Simulation summary

When a surface Hf atom (bonded to 6 O, and to Cl of the adsorbate; 1.2 Å below the adsorbate-free surface's top heavy atom) beside intact adsorbed TaCl5 on bare monoclinic-phase HfO2 (001) substrate (adsorbate coverage of 0.95 per nm²) is calculated with r2SCAN ΔSCF on r2SCAN+rVV10 geometries (remark: its lab check passed, but had no case like this; the surface is metastable, as it has a lower form; its calibration, in a metal, may not carry over; at best metastable, as a reacted form is lower; less sure for a transition metal in a compound), the E_B(Hf 4f7/2) (adsorbate-free surface E_vac = 0, calibrated to one experimental line) is 22.43 eV.